Computed values

Within r2SCANh, Zn₃CdSe₂STe (#8) is found to have a calculated band gap of 1.31 eV. GaRuMg (#47) was studied in SG4, where its formation energy equals -0.16 eV per atom. CoPt3 (Pm-3m) (+3% biaxial strain in the (001) plane, other dimensions held) was studied in HSE06, where its density of states within about 0.2 eV of the Fermi level equals 0.519 states/eV per atom, its spin polarisation near the Fermi level equals -12.53 %, its largest spin moment on one atom equals 2.550 μB, its energy relative to the unstrained cell equals 34.37 meV/atom and its mean in-plane stress, positive in tension equals 11.72 GPa. Measurements on unstrained CoPt3 (Cu3Au type, Pm-3m) find an ordered moment of 1.64 μB (for Co, atomically ordered). Within r²SCAN, GaAl₂NiSr₂ (#187) is found to have a density of 3.911 g/cm³, a mean distance to the nearest neighbour of 2.776 Å, a lattice constant a of 4.275 Å, a lattice constant c of 9.596 Å and a mean distance from the Ni site to its 3 nearest neighbours of 2.468 Å. Be₄MgSSe₄ (#119) was studied in HSE06, where its volume equals 18.1 Å³ per atom. InLi₂ (#139) (on the lattice of Mg2In) was studied in HSE06, where its calculated band gap equals 0.00 eV. Within HSE06, Ti₂GeN (#194) is found to have a density of states within about 0.2 eV of the Fermi level of 0.370 states/eV per atom. Sc₄PAsSb₂ (#10) was studied in N12-SX, where its density of states within about 0.4 eV of the Fermi level equals 0.149 states/eV per atom.